Computed values

| compound | symmetry | case | method | remark | electron affinity χ [eV] |
|---|---|---|---|---|---|
| InSe3 | P1 | sheet, 2 layers | PBEsol+D3(BJ) | doubtful | 4.2 |